Computed values

compound & space group & case & method & remark & atomic volume [Å3/atom] \\
\hline
CuCd2Zn3O6 & P3m1 & - & PET-OMat-S (machine-learned potential) & - & 13.7 \\
InGaBi$_{2}$ & R-3m, rhombohedral & - & PET-MAD-S 1.6 (machine-learned potential) & - & 28.4 \\
Ge$_{5}$SiN$_{8}$ & I-4, tetragonal & -2.4% biaxial strain in the (001) plane & PET-MAD-S 1.6 (machine-learned potential) & - & 10.7 \\
HfVTi2O8 & Cmmm & +0.8% uniaxial strain along [100] & DFT (PBEsol) & - & 10.7 \\
PbSnPBi & R3m, rhombohedral & - & PET-MAD-S 1.6 (machine-learned potential) & doubtful: it relaxed to a cell whose proportions differ from the given one's by over 8% & 36.0 \\
Ni$_{2}$Cu$_{3}$Al$_{3}$ & C2/m, monoclinic & - & EAM (force field) & doubtful: it relaxed to a cell whose proportions differ from the given one's by over 8% & 13.4 \\
Hf$_{3}$PtS$_{3}$Se$_{5}$ & P3m1, trigonal & - & MACE-MPA-0+D3(BJ) (machine-learned potential) & - & 22.5 \\
B2NP & P3m1 & - & DFT (PBEsol) & - & 8.7 \\